Computed values

- Zr3SnN in Cmcm, on the lattice of Ti3SnN: HSE calculated bandgap 0.00 eV
- CaFeOTe in P2$_1$/m, no. 11, -1% biaxial strain in the (001) plane: HSE net magnetic moment μ 0.00 μB per atom